## Ru₈Nd₇O₂₄ (space group No. 6)
r2SCAN meta-GGA results
remark: 4f moments left out
net magnetic moment: 0.28 μB/atom